[DFT-LDA] rock-salt VN (space group Fm-3m): electronic density of states near the Fermi level (within about 0.2 eV) = 0.785 states/eV per atom, mean Fermi speed = 4.530 10⁵ m/s
[LDA+U] SnCuO2 (space group P4mm): electronic density of states near the Fermi level (within about 0.2 eV) = 0.434 states/eV per atom, mean Fermi speed = 3.338 10⁵ m/s
[rSCAN] tetragonal Pb2RuSnO6 (space group P4/mmm): electronic density of states near the Fermi level (within about 0.2 eV) = 0.199 states/eV per atom, spin polarization near EF = -87.28 %, highest spin moment of any atom = 1.417 μ_B
[GGA-PBE] orthorhombic HfTiSiGe (space group Pmm2), at 6 GPa: electronic density of states near the Fermi level (within about 0.2 eV) = 0.517 states/eV per atom
[DFT-LDA] rhombohedral Hf2CN (space group R-3m), +3% biaxial strain in (11-20), no Poisson relaxation: electronic density of states near the Fermi level (within about 0.2 eV) = 0.246 states/eV per atom, mean Fermi speed = 8.423 10⁵ m/s
[revPBE] orthorhombic PtSn4 (space group Ccce), (001)-plane biaxial strain: +2%: electronic density of states near the Fermi level (within about 0.2 eV) = 0.360 states/eV per atom, E_strain = 6.639 meV/atom, mean in-plane stress σ∥ (positive = tensile) = 1.762 GPa
[rSCAN] hexagonal HfCl3 (space group P63/mcm) (remark: doubtful): electronic density of states near the Fermi level (within about 0.2 eV) = 0.298 states/eV per atom
[GGA-PBEsol] L1₁-ordered PtCu: electronic density of states near the Fermi level (within about 0.2 eV) = 0.445 states/eV per atom, mean Fermi speed = 7.140 10⁵ m/s
[GGA-PBE] monoclinic WPtTe4 (space group P2/m): electronic density of states near the Fermi level (within about 0.2 eV) = 0.574 states/eV per atom
[PW91] tetragonal BaZn2Ga2 (space group P4/nmm): electronic density of states near the Fermi level (within about 0.2 eV) = 0.477 states/eV per atom
[GGA-PBEsol] trigonal RuCoNiSi6 (space group P3m1), +1.5% biaxial strain in (0001), no Poisson relaxation: electronic density of states near the Fermi level (within about 0.2 eV) = 0.346 states/eV per atom
[PW91] Sn2SeTe3 (space group Pm) (remark: doubtful): electronic density of states near the Fermi level (within about 0.2 eV) = 0.199 states/eV per atom
[r²SCAN] Sn2SeTe (space group P4/mmm), on the lattice of Ge2SeTe: electronic density of states near the Fermi level (within about 0.2 eV) = 0.093 states/eV per atom
[GGA-PBEsol] orthorhombic NbV (space group Cmmm), (010)-plane biaxial strain: +1.2%: electronic density of states near the Fermi level (within about 0.2 eV) = 1.629 states/eV per atom, mean Fermi speed = 3.997 10⁵ m/s, mean in-plane stress σ∥ (positive = tensile) = 2.297 GPa
[WC] Ni2InSb (space group Pmn21): electronic density of states near the Fermi level (within about 0.2 eV) = 0.387 states/eV per atom
[r²SCAN] Ni2Ge (space group P63/mmc), at 6 GPa: electronic density of states near the Fermi level (within about 0.2 eV) = 0.566 states/eV per atom
[GGA-PBE] tetragonal NbSF2 (space group P4/mmm): electronic density of states near the Fermi level (within about 0.2 eV) = 0.465 states/eV per atom, mean Fermi speed = 4.958 10⁵ m/s
[WC] tetragonal TiNbRu2 (space group P4/mmm), (001)-plane biaxial strain: +1%: electronic density of states near the Fermi level (within about 0.2 eV) = 0.907 states/eV per atom, mean Fermi speed = 3.448 10⁵ m/s
[GGA-PBE] tetragonal ZrC2 (space group I41/amd), fixed ZrO2 cell: electronic density of states near the Fermi level (within about 0.2 eV) = 0.498 states/eV per atom
[r²SCAN] orthorhombic ZrTiSi2 (space group Pmmm), at 8 GPa (remark: doubtful: the k-mesh, or the interpolation on it, may be too coarse): electronic density of states near the Fermi level (within about 0.2 eV) = 0.434 states/eV per atom, mean Fermi speed = 5.662 10⁵ m/s
[rev-vdW-DF2] rhombohedral Si5Ge3Sn2 (space group R3m), at 2 GPa: electronic density of states near the Fermi level (within about 0.2 eV) = 0.203 states/eV per atom
[GGA-PBE] orthorhombic PtIrSi2 (space group Pmn21): electronic density of states near the Fermi level (within about 0.2 eV) = 0.130 states/eV per atom
[LAK] trigonal PbSiBi2 (space group P3m1) (remark: doubtful): electronic density of states near the Fermi level (within about 0.2 eV) = 0.214 states/eV per atom
[GGA-PBEsol] SiSb (space group Fm-3m): electronic density of states near the Fermi level (within about 0.2 eV) = 0.426 states/eV per atom, mean Fermi speed = 14.29 10⁵ m/s, G_VRH = 47.26 GPa, modulus of elasticity (Hill average) = 118.8 GPa, E − E(P-6m2) = -315.7 meV/atom, Poisson's ratio (Hill) = 0.257